We ran r2SCAN+rVV10 on the reaction [C2H5S]* + HfCl4 → Cl* + [C2H5S]HfCl3 at a full inhibitor layer of diethyl sulfide (bound by Et2S → C2H5S* + C2H5*; 2.5 per nm²) on Ru(0001) (clean surface) (surface cell area 1.57 nm²) (remark: not checked against measurements; from a constrained structure, not a true saddle; the products lie above the transition state) and found that its ΔE‡ relative to the separated reactants is 0.37 eV. We ran r2SCAN+rVV10 on the etch step (*CH2)(*O)2SiF + HF(g) + H2O(g) → (*O)2SiF2 + *CH3 + H2O(g) (HF breaking the Si-C back bond, with H2O as the proton's relay; CH2 in place of one of the site's O neighbours) on OH-terminated α-cristobalite SiO2(101) (4.9 single silanols/nm²) (1.63 nm² supercell) and found that its lower bound for the TS imaginary mode (magnitude) is 550 cm⁻¹. When gaseous SnH2Et2 (name: diethyldihydridotin) is calculated with binary-encounter-Bethe (BEB) theory on Hartree-Fock orbitals with an ωB97M-V threshold (remark: not checked against measurements), the total ionization cross section at an incident electron energy of 10 eV is 0.0973 Å², the total ionization cross section at an incident electron energy of 12 eV is 0.660 Å², the total ionization cross section at an incident electron energy of 15 eV is 2.28 Å², the total ionization cross section at an incident electron energy of 20 eV is 6.03 Å², the total ionization cross section at an incident electron energy of 30 eV is 11.3 Å² and the total ionization cross section at an incident electron energy of 50 eV is 15.3 Å². We ran B2GP-PLYP-D3(BJ)//ωB97X-D3(BJ) on gas-phase dissociative attachment (e + BH2(OH) → OH + BH2⁻) (remark: not checked against measurements; a ground state's spin is unsure) and found that its E_th (thermochemical, 0 K) is 6.27 eV. We ran DFT-r2SCAN on the 13 non-hydroxyl O atoms (those within 4 Å of the defect) at interstitial H (charge -1; as a hydroxyl; nearest metals Zn at 2.2 Å, Ga at 2.5 Å, Ga at 2.7 Å, In at 2.8 Å and Ga at 3.0 Å) in amorphous In-Ga-Zn oxide (In:Ga:Zn = 1:3:2) (remark: not checked against measurements; a learned potential made the glass; it may ionize in a larger cell; metals trap two of the electrons, and in HSE06 such forms are almost never as stable as charge +1; includes a lasting rearrangement of the glass; without the cell's charged background, about 0.2 eV higher per unit of positive charge) and found that its mean initial-state chemical shift in O 1s binding energy with respect to the same sites in the defect-free host is -0.09 eV. When a surface Ge atom (bonded to 3 Ge, and to O of the adsorbate; 0.7 Å below the adsorbate-free surface's top heavy atom) beside intact adsorbed MeOH on Ge(100)-p(2×2) (clean, buckled dimers) (surface concentration Γ = 0.78 nm⁻²) is calculated with PBEsol ΔSCF on r2SCAN+rVV10 geometries (remark: a 3p hole stands in for the 3d one), the Ge 3d5/2 core-electron binding energy (CEBE) from the adsorbate-free substrate's vacuum level on a scale anchored to one measured line is 34.27 eV and the Ge 3d5/2 chemical shift referenced to the substrate's own Ge 3d5/2 line is 0.45 eV. When tetragonal (P4mm) PbTiO3(001) sandwiched between short-circuited V(001) electrodes (17 cation planes thick, ending in PbO, bcc V strained to fit the film, abrupt single-domain model, at the interface that the polarization points toward) is calculated with r2SCAN+rVV10 (remark: not checked against measurements; the electrode is strained by up to 7.9%), the distance between the film's outermost cation plane and the first electrode plane is 2.27 Å, the buckling of the first electrode layer is 0.78 Å, the Bader charge per unit area of the electrode half nearer the interface is 2.80 e/nm², the average net charge on the film's outermost oxygen atoms from Bader analysis is -1.25 e and the largest outward offset of the film's O from its terminal cation layer is -0.10 Å. When Hf-substituted ZnO (P63mc, Zn-site dopant fraction 2.08%, dopant density 8.8×10²⁰ cm⁻³) (regularly spaced neutral dopants, constrained to the pristine r2SCAN cell, no SO coupling) is calculated with HSE06 on r2SCAN geometries (remark: this method missed its lab check), the E_F − E_V is 3.807 eV, the absorption-edge blueshift is 1.482 eV, the electron optical effective mass is 0.484 mₑ and the unscreened plasma frequency is 2.24 eV. We ran PBEsol (partly with r2SCAN force constants) + T-matrix and Boltzmann transport on sulfur replacing oxygen (SO) in wurtzite BeO (P6_3mc, no. 186) (neutral, defect concentration 1 × 10²⁰ cm⁻³) (remark: the same calculation in r2SCAN missed its lab check) and found that its 300 K lattice thermal conductivity k_⊥c is 216 W m-1 K-1 and its lattice thermal conductivity along the c axis at room temperature is 230 W m-1 K-1. We ran optB88-vdW//rev-vdW-DF2 on the elementary step PH3* → PH2* + H* at the Co/Si-terminated (100) surface of CoSi (remark: the same calculation in rev-vdW-DF2 missed its lab check; the saddle is mainly another motion than the bond's breaking) and found that its activation energy from the adsorbed reactant is 0.88 eV and its E_TS relative to the gas-phase reactant is -0.76 eV. When a short-circuited TaN(111)/HfO2(001)/TaN(111) capacitor with a polar Pca2_1 film and N-terminated electrodes (monodomain film of 8 cation layers, rocksalt TaN electrodes strained to the film lattice, sharp interfaces, P relative to cubic fluorite) is calculated with HSE06 band edges on the r2SCAN+rVV10 line-up (remark: this method missed its lab check; an electrode reconstructed), the n-type SBH (polarization away from the interface) is 2.14 eV, the electron Schottky barrier height with polarization pointing toward the interface is 3.65 eV, the hole Schottky barrier height with polarization pointing away from the interface is 4.11 eV and the p-type SBH (polarization into the interface) is 2.60 eV. When a superlattice of alternating (110) layers of rock-salt MgO and CaO (2 and 2 cation planes in turn, stress-free, space group Pmmn, pseudocubic axes a ≤ b, single domain at 0 K and fixed strain) is calculated with r2SCAN+rVV10 with PBEsol's Born charges and ε∞ (remark: not checked against measurements; r2SCAN+rVV10 misses the rise in permittivity seen in real (Be,Mg)O films), the lowest principal static dielectric constant is 11.9, the intermediate principal component of the diagonalized static dielectric tensor is 12.7 and the static dielectric constant κ along the highest-permittivity principal axis is 47.8.